BrCl8NaTi2 [P21/m] (temperature: 300) was studied in Boltzmann equation in r2SCAN+U+rVV10, where its mean lattice thermal conductivity in r2SCAN+U with dispersion forces at 300 K equals 0.60 W/(m K), its lattice thermal conductivity in its worst direction at 300 K by the Boltzmann equation in r2SCAN+U equals 0.50 W/(m K), its ratio of the best direction's lattice thermal conductivity to the worst's at 300 K by the Boltzmann equation in r2SCAN+U equals 1.54, its mean width of the phonons, as a share of their frequency, at 300 K by the Boltzmann equation in r2SCAN+U equals 6.56 % and its share of the lattice thermal conductivity that is tunnelling between modes at 300 K by the Boltzmann equation in r2SCAN+U equals 42.77 %.
Cl6MnNi2 [P-3m1] (temperature: 300) was studied in Boltzmann equation in r2SCAN+U+rVV10 (remark: without scattering by spins), where its mean lattice thermal conductivity in r2SCAN+U with dispersion forces at 300 K equals 6.8 W/(m K), its lattice thermal conductivity in its worst direction at 300 K by the Boltzmann equation in r2SCAN+U equals 0.79 W/(m K) and its ratio of the best direction's lattice thermal conductivity to the worst's at 300 K by the Boltzmann equation in r2SCAN+U equals 12.52.
MnCl2 [Fd-3m] (temperature: 300) was studied in Boltzmann equation in r2SCAN+U+rVV10 (remark: without scattering by spins), where its mean lattice thermal conductivity in r2SCAN+U with dispersion forces at 300 K equals 2.8 W/(m K), its lattice thermal conductivity in its worst direction at 300 K by the Boltzmann equation in r2SCAN+U equals 2.76 W/(m K) and its ratio of the best direction's lattice thermal conductivity to the worst's at 300 K by the Boltzmann equation in r2SCAN+U equals 1.00.
Within Boltzmann equation in r2SCAN+U+rVV10, F6GaMo [R-3] (temperature: 300) (remark: without scattering by spins) is found to have a mean lattice thermal conductivity in r2SCAN+U with dispersion forces at 300 K of 11.9 W/(m K), a lattice thermal conductivity in its worst direction at 300 K by the Boltzmann equation in r2SCAN+U of 10.43 W/(m K) and a ratio of the best direction's lattice thermal conductivity to the worst's at 300 K by the Boltzmann equation in r2SCAN+U of 1.43.
BeCo2O4 [Fd-3m] (temperature: 300) was studied in Boltzmann equation in r2SCAN+U+rVV10, where its mean lattice thermal conductivity in r2SCAN+U with dispersion forces at 300 K equals 88.8 W/(m K), its lattice thermal conductivity in its worst direction at 300 K by the Boltzmann equation in r2SCAN+U equals 88.83 W/(m K), its ratio of the best direction's lattice thermal conductivity to the worst's at 300 K by the Boltzmann equation in r2SCAN+U equals 1.00, its mean width of the phonons, as a share of their frequency, at 300 K by the Boltzmann equation in r2SCAN+U equals 0.20 % and its share of the lattice thermal conductivity that is tunnelling between modes at 300 K by the Boltzmann equation in r2SCAN+U equals 0.00 %.